Calculated properties

Compound, Symmetry, Case, Method, V/N [Å3/atom]
rhombohedral Sr3Zn3BiAs2H3, R3, pressurized to 2.5 GPa, PBEsol+U, 18.2
Ra2ZnSeO6, Fm-3m, -, AM05+U, 13.2